First-principles data

compound  system  method  remark  Bader charge on Hf in the ground state [e]  net Bader charge of the core-ionized hafnium atom, core-hole charge included [e]
amorphous HfO₂ with 6.7 OH groups/nm²  surface Hf atom (bonded to 7 O; 2.5 Å below the adsorbate-free surface's top heavy atom) beside reacted HCl (split into Cl (on Hf) and H (on O)), coverage = 0.84/nm2  r2SCAN on r2SCAN+rVV10 geometries  one small patch, and a learned potential made the glass; other products may be lower  2.66  2.81